| Crystal | Space group | Case | Functional | Remark | Result |
|---|---|---|---|---|---|
| ordered Ba$_{0.75}$Ca$_{0.25}$Te$_{0.75}$Se$_{0.25}$ | Amm2, orthorhombic | - | DFT-PBEsol | doubtful | CBM effective mass 0.36 mₑ |
| ordered Mg$_{0.125}$Cd$_{0.625}$Hg$_{0.25}$Se | Cm, monoclinic | - | DFT-PBEsol | - | ΔE$_{mix}$ vs. R3m Cd$_{3}$HgSe$_{4}$ and R3m Mg$_{3}$HgSe$_{4}$ 0.846 meV atom⁻¹ |
| Ge$_{2}$Si$_{3}$Sn | Pm, monoclinic | lead substituting for silicon ($\mathrm{Pb_{Si}}$) (site 5 of 6), 1-in-12 replacement | DFT (LDA) | - | calculated ε(lowest unoccupied) − ε(highest occupied) 0.000 eV |
| Mg2CdHgSe4 | I-42m | Au substituting for Hg, 1 in 4 | BLYP+D3 | doubtful | M$_{tot}$ per cell 0.333 Bohr magnetons; maximum atom-resolved spin moment 0.090 Bohr magnetons |
| AlCo$_{2}$Fe | Fm-3m, cubic | tin substituting for iron ($\mathrm{Sn_{Fe}}$), 1-in-8 replacement | hybrid DFT (HSE06) | - | electronic DOS in a window of about ±0.4 eV centered on the Fermi energy 0.390 states/eV per atom; spin polarization ratio near the Fermi energy -27.60 %; M$_{tot}$ per cell 38.17 Bohr magnetons; maximum atom-resolved spin moment 3.199 Bohr magnetons |
| CN$_{4}$Ti$_{8}$ | R-3m, rhombohedral | neutral titanium-site vacancy ($\mathrm{V_{Ti}}$) (4-fold site), 26 atoms/cell | hybrid DFT (HSE06) | - | electronic DOS in a window of about ±0.4 eV centered on the Fermi energy 0.373 states/eV per atom |
| Mo$_{4}$Ni$_{3}$ | Cmmm, orthorhombic | titanium substituting for molybdenum ($\mathrm{Ti_{Mo}}$) (15-fold site), 1-in-16 replacement | DFT-PBEsol | - | electronic DOS in a window of about ±0.4 eV centered on the Fermi energy 1.123 states/eV per atom |
| MgSn$_{4}$Te$_{5}$ | C2/m, monoclinic | bismuth substituting for tin ($\mathrm{Bi_{Sn}}$) (site 2 of 2), 1-in-12 replacement | hybrid DFT (HSE06) | - | calculated ε(lowest unoccupied) − ε(highest occupied) 0.000 eV |
| GeLa$_{2}$Rh | Amm2, orthorhombic | neutral rhodium interstitial ($\mathrm{Rh_{i}}$), 24-atom cell, μ$_{i}$ = μ$_{i}$(pure element) | DFT (r2SCAN) | - | formation energy 0.24 eV |
| CaIrAl5Ga | P4mm | - | DFT (LDA) | - | electronic DOS in a window of about ±0.4 eV centered on the Fermi energy 0.345 states/eV per atom |
| Ta2WCo9 | P-3m1 | (0001) surface, 18.6 Å film | DFT-PBEsol | - | specific surface energy 3.07 J/m2 |
| Ag$_{4}$Al$_{19}$FeTi$_{8}$ | I4/mmm, tetragonal | - | rMS-RPBEl | - | electronic DOS in a window of about ±0.4 eV centered on the Fermi energy 0.442 states/eV per atom; spin polarization ratio near the Fermi energy -3.42 %; maximum atom-resolved spin moment 2.379 Bohr magnetons |